DFT results

Formula & Space group & System & Method & Remark & Cauchy stress at the first lattice instability (soft-phonon type) [GPa] & Tensile ε_eng at instability onset [%] \\
\hline
hafnium(IV) carbide & Fm-3m, No. 225 & under [111] uniaxial tensile stress & r²SCAN & not checked against measurements; approximate; only a few wavevectors were tested & 63.5 & 16.3 \\